Relaxed structures from a DFT study of Au on Ge's site at the Lomer edge dislocation in Ge (Fd-3m)

They can include metastable forms and reference structures, such as a clean host or a free molecule. Learned potentials proposed many of the starting structures, and made any amorphous part.

The defect in the dipole's cell (AuGe559, charge +1), relaxed in r2SCAN:
560
Lattice="19.962 -20.1924 -2.0262 19.9653 20.1924 1.9898 0 0 16.0607" pbc="T T T"
Ge 30.616 -4.818 -0.157
Ge 26.411 -4.938 -0.055
Ge 34.814 -4.942 -0.056
Ge 27.79 -0.552 -0.08
Ge 33.446 -0.546 -0.074
Ge 20.055 -18.035 -0.022
Ge 22.156 -16.592 -0.025
Ge 18.182 -16.538 -0.017
Ge 20.503 -12.268 -0.023
Ge 24.504 -12.275 -0.026
Ge 16.601 -12.209 -0.02
Ge 12.663 -12.087 -0.016
Ge 26.568 -10.852 -0.027
Ge 10.647 -10.767 -0.01
Ge 14.673 -10.766 -0.016
Ge 18.573 -10.79 -0.02
Ge 22.508 -10.815 -0.026
Ge 8.642 -6.778 -0.007
Ge 12.64 -6.777 -0.012
Ge 16.521 -6.609 -0.017
Ge 20.402 -6.484 -0.024
Ge 24.441 -6.439 -0.032
Ge 28.563 -6.316 -0.034
Ge 32.663 -6.319 -0.028
Ge 10.642 -5.482 -0.009
Ge 6.776 -5.271 -0.008
Ge 14.51 -5.269 -0.01
Ge 18.362 -5.053 -0.019
Ge 22.344 -5.024 -0.028
Ge 9.395 -1.316 -0.01
Ge 11.886 -1.317 -0.006
Ge 5.639 -0.824 -0.005
Ge 15.643 -0.823 -0.014
Ge 1.613 -0.743 -0.003
Ge 19.677 -0.743 -0.018
Ge 23.723 -0.683 -0.028
Ge 37.501 -0.679 -0.041
Ge 30.618 -3.23 1.883
Ge 28.245 -1.949 1.94
Ge 32.985 -1.947 1.941
Ge 19.678 -19.444 1.984
Ge 22.34 -15.16 1.984
Ge 18.371 -15.127 1.989
Ge 20.405 -13.692 1.986
Ge 24.426 -13.74 1.982
Ge 16.528 -13.58 1.989
Ge 10.643 -9.43 1.997
Ge 14.668 -9.426 1.99
Ge 18.572 -9.395 1.987
Ge 22.512 -9.362 1.98
Ge 26.571 -9.35 1.981
Ge 30.61 -9.337 1.978
Ge 8.627 -8.109 2.001
Ge 12.662 -8.108 1.997
Ge 16.599 -7.979 1.992
Ge 20.5 -7.912 1.985
Ge 24.511 -7.91 1.976
Ge 28.58 -7.835 1.973
Ge 10.64 -4.18 1.998
Ge 6.867 -3.909 2.001
Ge 14.415 -3.908 1.996
Ge 18.168 -3.636 1.986
Ge 22.16 -3.59 1.979
Ge 26.284 -3.489 1.965
Ge 34.943 -3.492 1.963
Ge 8.868 -2.605 1.997
Ge 12.413 -2.605 2.003
Ge 5.188 -2.221 2.001
Ge 16.095 -2.219 1.995
Ge 20.053 -2.15 1.99
Ge 24.084 -2.104 1.978
Ge 37.14 -2.103 1.963
Ge 8.276 1.969 2.001
Ge 13.009 1.968 1.998
Ge 4.111 2.111 2.003
Ge 17.177 2.109 1.995
Ge 21.201 2.152 1.99
Ge 25.142 2.227 1.986
Ge 36.085 2.234 1.975
Ge 28.841 2.599 1.961
Ge 32.389 2.6 1.964
Ge 10.641 3.24 1.998
Ge 6.305 3.495 2
Ge 14.981 3.492 1.999
Ge 19.098 3.596 1.997
Ge 23.079 3.648 1.997
Ge 26.838 3.903 1.982
Ge 34.39 3.907 1.972
Ge 30.614 4.175 1.974
Ge 8.622 7.826 1.999
Ge 12.67 7.825 1.999
Ge 16.751 7.913 1.998
Ge 20.753 7.918 1.994
Ge 24.655 7.978 1.987
Ge 28.592 8.103 1.981
Ge 10.646 9.334 1.995
Ge 14.686 9.338 1.999
Ge 18.746 9.371 1.996
Ge 22.683 9.398 1.989
Ge 26.585 9.422 1.986
Ge 24.731 13.58 1.987
Ge 16.821 13.749 1.993
Ge 20.854 13.703 1.992
Ge 22.893 15.134 1.987
Ge 18.915 15.164 1.988
Ge 30.612 -4.777 3.946
Ge 20.048 -18.04 3.993
Ge 22.15 -16.595 3.989
Ge 18.172 -16.547 3.992
Ge 20.504 -12.265 3.991
Ge 24.504 -12.274 3.99
Ge 16.6 -12.209 3.996
Ge 12.663 -12.088 4
Ge 10.647 -10.767 4.005
Ge 14.672 -10.766 3.999
Ge 18.573 -10.789 3.995
Ge 22.51 -10.812 3.989
Ge 26.57 -10.849 3.99
Ge 8.642 -6.778 4.008
Ge 12.64 -6.776 4.003
Ge 16.522 -6.608 3.998
Ge 20.404 -6.484 3.991
Ge 24.439 -6.444 3.985
Ge 28.563 -6.309 3.975
Ge 32.661 -6.31 3.976
Ge 10.641 -5.481 4.006
Ge 6.775 -5.27 4.007
Ge 14.51 -5.268 4.005
Ge 18.364 -5.053 3.997
Ge 22.347 -5.024 3.989
Ge 26.411 -4.946 3.979
Ge 34.812 -4.948 3.976
Ge 9.394 -1.316 4.005
Ge 11.886 -1.317 4.009
Ge 5.635 -0.825 4.01
Ge 15.646 -0.824 4.001
Ge 1.604 -0.746 4.011
Ge 19.683 -0.746 3.997
Ge 23.734 -0.693 3.989
Ge 37.49 -0.691 3.975
Ge 27.843 -0.556 3.971
Ge 33.387 -0.554 3.974
Ge 7.862 0.553 4.008
Ge 13.42 0.552 4.005
Ge 3.759 0.693 4.01
Ge 17.528 0.691 4.003
Ge 21.579 0.746 3.999
Ge 25.613 0.828 3.988
Ge 35.616 0.832 3.976
Ge 29.367 1.322 3.978
Ge 31.862 1.322 3.98
Ge 10.644 4.774 4.007
Ge 6.438 4.957 4.008
Ge 14.85 4.954 4.006
Ge 18.913 5.028 4.005
Ge 22.886 5.059 4.002
Ge 26.742 5.266 3.988
Ge 34.482 5.269 3.979
Ge 30.614 5.476 3.982
Ge 8.593 6.308 4.006
Ge 12.694 6.307 4.006
Ge 16.824 6.448 4.007
Ge 20.851 6.493 4.004
Ge 24.731 6.608 3.996
Ge 28.614 6.772 3.989
Ge 32.613 6.775 3.983
Ge 14.688 10.839 4.008
Ge 18.746 10.825 4.002
Ge 22.684 10.793 3.997
Ge 26.584 10.763 3.994
Ge 24.657 12.209 3.993
Ge 16.748 12.278 3.999
Ge 20.756 12.274 3.998
Ge 12.68 12.353 4.002
Ge 19.097 16.599 3.996
Ge 23.082 16.551 3.996
Ge 21.203 18.04 3.992
Ge 19.676 -19.445 6.001
Ge 22.337 -15.162 5.997
Ge 18.37 -15.127 5.997
Ge 20.404 -13.691 5.996
Ge 24.424 -13.742 5.995
Ge 16.526 -13.58 6.004
Ge 10.643 -9.43 6.012
Ge 14.668 -9.425 6.005
Ge 18.573 -9.394 6.002
Ge 22.512 -9.361 5.997
Ge 26.576 -9.341 5.994
Ge 30.61 -9.335 5.994
Ge 8.626 -8.109 6.016
Ge 12.662 -8.107 6.012
Ge 16.599 -7.979 6.007
Ge 20.501 -7.911 6.001
Ge 24.511 -7.909 5.996
Ge 28.59 -7.82 5.994
Ge 10.64 -4.18 6.013
Ge 6.866 -3.908 6.016
Ge 14.415 -3.907 6.011
Ge 18.17 -3.637 6.003
Ge 22.162 -3.592 5.998
Ge 26.283 -3.491 5.994
Ge 34.944 -3.494 5.992
Ge 30.616 -3.237 5.995
Ge 8.868 -2.605 6.012
Ge 12.413 -2.605 6.018
Ge 5.187 -2.221 6.017
Ge 16.097 -2.219 6.011
Ge 20.056 -2.151 6.007
Ge 24.085 -2.105 6.001
Ge 37.139 -2.106 5.986
Ge 28.25 -1.96 5.993
Ge 32.978 -1.96 5.994
Ge 8.274 1.968 6.015
Ge 13.01 1.967 6.012
Ge 4.107 2.11 6.018
Ge 17.18 2.108 6.01
Ge 21.206 2.149 6.006
Ge 25.16 2.216 5.999
Ge 36.065 2.221 5.988
Ge 28.84 2.604 5.99
Ge 32.388 2.603 5.993
Ge 10.641 3.238 6.013
Ge 6.302 3.494 6.014
Ge 14.982 3.491 6.014
Ge 19.102 3.593 6.012
Ge 23.088 3.639 6.008
Ge 26.839 3.908 5.999
Ge 34.388 3.911 5.988
Ge 30.614 4.179 5.993
Ge 8.622 7.827 6.014
Ge 12.671 7.825 6.014
Ge 16.751 7.914 6.015
Ge 20.752 7.921 6.009
Ge 24.656 7.979 6.003
Ge 28.594 8.102 5.996
Ge 10.646 9.334 6.012
Ge 14.684 9.34 6.015
Ge 18.745 9.373 6.009
Ge 22.684 9.398 6.004
Ge 26.586 9.422 6.001
Ge 24.729 13.58 6.001
Ge 16.821 13.744 6.008
Ge 20.851 13.702 6.006
Ge 22.89 15.134 6.002
Ge 18.911 15.164 6.004
Ge 20.051 -18.039 8.01
Ge 22.152 -16.594 8.005
Ge 18.181 -16.537 8.003
Ge 20.503 -12.267 8.005
Ge 24.503 -12.275 8
Ge 16.601 -12.209 8.011
Ge 12.663 -12.087 8.015
Ge 26.569 -10.85 7.999
Ge 10.646 -10.767 8.021
Ge 14.672 -10.766 8.014
Ge 18.572 -10.789 8.01
Ge 22.509 -10.814 8.004
Ge 8.642 -6.778 8.023
Ge 12.64 -6.776 8.018
Ge 16.522 -6.608 8.013
Ge 20.404 -6.484 8.007
Ge 24.44 -6.444 8.005
Ge 28.564 -6.309 8.013
Ge 32.662 -6.31 8.013
Ge 10.641 -5.481 8.022
Ge 6.775 -5.27 8.023
Ge 14.51 -5.269 8.02
Ge 18.364 -5.053 8.013
Ge 22.347 -5.024 8.01
Ge 26.411 -4.946 8.011
Ge 34.812 -4.949 8.007
Ge 30.613 -4.777 8.045
Ge 9.394 -1.316 8.02
Ge 11.886 -1.317 8.025
Ge 5.634 -0.825 8.025
Ge 15.646 -0.824 8.017
Ge 1.604 -0.747 8.028
Ge 19.683 -0.746 8.013
Ge 23.734 -0.692 8.011
Ge 37.489 -0.693 7.997
Ge 27.842 -0.555 8.013
Ge 33.387 -0.554 8.015
Ge 7.861 0.552 8.023
Ge 13.42 0.552 8.02
Ge 3.758 0.693 8.025
Ge 17.528 0.691 8.018
Ge 21.579 0.746 8.016
Ge 25.614 0.829 8.012
Ge 35.616 0.832 7.999
Ge 29.367 1.322 8.004
Ge 31.861 1.321 8.005
Ge 10.644 4.773 8.021
Ge 6.437 4.956 8.022
Ge 14.851 4.953 8.02
Ge 18.914 5.027 8.018
Ge 22.886 5.059 8.01
Ge 26.742 5.266 8.007
Ge 34.482 5.268 7.999
Ge 30.613 5.476 8.003
Ge 8.593 6.307 8.021
Ge 12.694 6.305 8.02
Ge 16.826 6.446 8.02
Ge 20.851 6.493 8.014
Ge 24.731 6.608 8.01
Ge 28.614 6.773 8.005
Ge 32.613 6.774 7.998
Ge 14.682 10.849 8.02
Ge 18.745 10.824 8.018
Ge 22.683 10.793 8.012
Ge 26.584 10.763 8.008
Ge 24.656 12.209 8.008
Ge 16.747 12.279 8.018
Ge 20.754 12.275 8.013
Ge 12.668 12.37 8.021
Ge 19.096 16.596 8.015
Ge 23.08 16.551 8.011
Ge 21.2 18.039 8.008
Ge 19.684 -19.444 10.017
Ge 22.341 -15.159 10.012
Ge 18.372 -15.127 10.014
Ge 20.405 -13.693 10.012
Ge 24.427 -13.739 10.009
Ge 16.527 -13.58 10.019
Ge 10.643 -9.431 10.027
Ge 14.668 -9.426 10.02
Ge 18.572 -9.395 10.017
Ge 22.511 -9.362 10.012
Ge 26.569 -9.352 10.006
Ge 30.61 -9.337 10.011
Ge 8.626 -8.11 10.031
Ge 12.661 -8.108 10.027
Ge 16.598 -7.98 10.022
Ge 20.5 -7.913 10.016
Ge 24.509 -7.911 10.015
Ge 28.577 -7.839 10.012
Ge 10.64 -4.18 10.029
Ge 6.867 -3.909 10.031
Ge 14.415 -3.908 10.026
Ge 18.168 -3.637 10.018
Ge 22.161 -3.59 10.017
Ge 26.285 -3.489 10.024
Ge 34.943 -3.493 10.022
Ge 8.868 -2.605 10.027
Ge 12.413 -2.606 10.033
Ge 5.188 -2.221 10.033
Ge 16.095 -2.219 10.026
Ge 20.053 -2.151 10.024
Ge 24.085 -2.103 10.024
Ge 37.139 -2.105 10.009
Ge 28.245 -1.947 10.046
Ge 32.985 -1.949 10.047
Ge 8.274 1.968 10.03
Ge 13.009 1.967 10.027
Ge 4.109 2.11 10.033
Ge 17.177 2.108 10.024
Ge 21.202 2.153 10.021
Ge 25.142 2.228 10.013
Ge 36.084 2.232 10.001
Ge 28.84 2.6 10.02
Ge 32.388 2.599 10.022
Ge 10.64 3.238 10.028
Ge 6.303 3.495 10.029
Ge 14.981 3.491 10.028
Ge 19.099 3.594 10.026
Ge 23.08 3.648 10.017
Ge 26.838 3.904 10.015
Ge 34.39 3.906 10.005
Ge 30.615 4.175 10.012
Ge 8.621 7.826 10.027
Ge 12.671 7.825 10.027
Ge 16.75 7.913 10.025
Ge 20.753 7.918 10.023
Ge 24.655 7.978 10.018
Ge 28.592 8.103 10.012
Ge 10.646 9.334 10.028
Ge 14.683 9.34 10.025
Ge 18.745 9.371 10.025
Ge 22.683 9.398 10.019
Ge 26.585 9.422 10.016
Ge 24.73 13.58 10.017
Ge 16.822 13.743 10.029
Ge 20.852 13.702 10.023
Ge 22.89 15.134 10.018
Ge 18.911 15.164 10.024
Ge 30.615 -3.229 10.108
Ge 20.055 -18.034 12.024
Ge 22.156 -16.592 12.019
Ge 18.18 -16.54 12.022
Ge 20.503 -12.268 12.021
Ge 24.504 -12.275 12.017
Ge 16.601 -12.209 12.026
Ge 12.664 -12.087 12.03
Ge 26.568 -10.852 12.016
Ge 10.646 -10.768 12.036
Ge 14.673 -10.766 12.029
Ge 18.573 -10.79 12.025
Ge 22.508 -10.815 12.019
Ge 8.642 -6.778 12.038
Ge 12.639 -6.777 12.033
Ge 16.52 -6.609 12.028
Ge 20.401 -6.484 12.022
Ge 24.44 -6.439 12.02
Ge 28.562 -6.319 12.017
Ge 32.661 -6.316 12.023
Ge 10.641 -5.482 12.037
Ge 6.775 -5.27 12.038
Ge 14.509 -5.269 12.035
Ge 18.361 -5.053 12.028
Ge 22.343 -5.025 12.026
Ge 26.409 -4.941 12.043
Ge 34.813 -4.942 12.042
Ge 9.394 -1.316 12.035
Ge 11.886 -1.317 12.04
Ge 5.638 -0.824 12.04
Ge 15.642 -0.824 12.032
Ge 1.611 -0.744 12.043
Ge 19.676 -0.743 12.028
Ge 23.724 -0.68 12.027
Ge 37.5 -0.685 12.015
Ge 7.864 0.553 12.038
Ge 13.418 0.552 12.036
Ge 3.763 0.694 12.04
Ge 17.523 0.692 12.033
Ge 21.571 0.747 12.029
Ge 25.6 0.847 12.015
Ge 35.632 0.847 12.003
Ge 29.362 1.294 12.02
Ge 31.866 1.292 12.02
Ge 10.644 4.774 12.035
Ge 6.439 4.957 12.036
Ge 14.85 4.954 12.035
Ge 18.912 5.028 12.033
Ge 22.885 5.057 12.028
Ge 26.741 5.264 12.023
Ge 34.483 5.267 12.013
Ge 30.613 5.48 12.016
Ge 8.594 6.308 12.036
Ge 12.694 6.306 12.035
Ge 16.824 6.448 12.034
Ge 20.851 6.492 12.031
Ge 24.731 6.607 12.026
Ge 28.612 6.773 12.02
Ge 32.614 6.774 12.013
Ge 14.688 10.839 12.034
Ge 18.746 10.823 12.034
Ge 22.683 10.792 12.028
Ge 26.584 10.762 12.024
Ge 24.656 12.209 12.023
Ge 16.747 12.277 12.038
Ge 20.755 12.274 12.029
Ge 12.678 12.356 12.042
Ge 19.098 16.598 12.034
Ge 23.082 16.551 12.027
Ge 21.202 18.04 12.026
Ge 30.607 -4.818 12.149
Ge 27.785 -0.549 12.062
Ge 33.442 -0.55 12.067
Ge 19.688 -19.442 14.031
Ge 22.342 -15.159 14.028
Ge 18.372 -15.128 14.031
Ge 20.405 -13.694 14.029
Ge 24.428 -13.74 14.026
Ge 16.528 -13.581 14.034
Ge 10.643 -9.43 14.042
Ge 14.668 -9.426 14.035
Ge 18.572 -9.395 14.032
Ge 22.51 -9.363 14.027
Ge 26.568 -9.354 14.025
Ge 30.61 -9.333 14.025
Ge 8.626 -8.11 14.046
Ge 12.662 -8.108 14.042
Ge 16.598 -7.98 14.037
Ge 20.5 -7.913 14.03
Ge 24.508 -7.912 14.026
Ge 28.57 -7.839 14.023
Ge 10.641 -4.18 14.044
Ge 6.869 -3.909 14.047
Ge 14.412 -3.908 14.041
Ge 18.16 -3.636 14.033
Ge 22.143 -3.585 14.028
Ge 26.276 -3.428 14.022
Ge 34.953 -3.431 14.025
Au 30.621 -3.104 14.027
Ge 8.87 -2.606 14.043
Ge 12.412 -2.605 14.048
Ge 5.194 -2.221 14.048
Ge 16.091 -2.219 14.041
Ge 20.041 -2.15 14.037
Ge 24.063 -2.107 14.03
Ge 37.162 -2.109 14.019
Ge 28.296 -1.987 14.019
Ge 32.936 -1.985 14.03
Ge 8.276 1.97 14.045
Ge 13.008 1.968 14.042
Ge 4.112 2.112 14.048
Ge 17.176 2.109 14.04
Ge 21.2 2.154 14.036
Ge 25.143 2.225 14.031
Ge 36.085 2.23 14.016
Ge 28.846 2.599 14.021
Ge 32.383 2.599 14.023
Ge 10.641 3.239 14.044
Ge 6.306 3.496 14.044
Ge 14.98 3.492 14.044
Ge 19.097 3.595 14.042
Ge 23.082 3.646 14.038
Ge 26.841 3.9 14.029
Ge 34.389 3.902 14.019
Ge 30.615 4.179 14.023
Ge 8.622 7.826 14.043
Ge 12.67 7.825 14.043
Ge 16.75 7.913 14.041
Ge 20.753 7.918 14.039
Ge 24.654 7.978 14.033
Ge 28.592 8.103 14.027
Ge 10.646 9.334 14.046
Ge 14.685 9.337 14.042
Ge 18.746 9.37 14.041
Ge 22.683 9.397 14.035
Ge 26.584 9.422 14.032
Ge 24.73 13.58 14.032
Ge 16.82 13.748 14.045
Ge 20.854 13.702 14.038
Ge 22.892 15.134 14.034
Ge 18.914 15.165 14.041
Ge 17.523 0.692 16.049
Ge 21.572 0.747 16.045
Ge 25.599 0.843 16.046
Ge 35.631 0.851 16.033
Ge 29.365 1.292 16.024
Ge 31.868 1.294 16.025
Ge 18.912 5.029 16.049
Ge 22.885 5.058 16.045
Ge 26.741 5.264 16.034
Ge 34.483 5.268 16.025
Ge 30.613 5.48 16.029
Ge 20.851 6.492 16.048
Ge 24.731 6.607 16.041
Ge 28.612 6.772 16.036
Ge 32.615 6.774 16.028
Ge 18.747 10.822 16.049
Ge 22.683 10.792 16.043
Ge 26.584 10.763 16.039
Ge 24.656 12.209 16.039
Ge 16.749 12.275 16.049
Ge 20.756 12.274 16.044
Ge 19.116 16.604 16.046
Ge 23.09 16.552 16.042
Ge 21.216 18.04 16.04
Ge 7.865 0.554 16.053
Ge 13.418 0.553 16.051
Ge 3.764 0.694 16.056
Ge 10.644 4.775 16.051
Ge 6.439 4.957 16.052
Ge 14.85 4.954 16.051
Ge 8.594 6.308 16.052
Ge 12.694 6.307 16.051
Ge 16.823 6.448 16.051
Ge 14.69 10.836 16.051
Ge 12.688 12.353 16.052
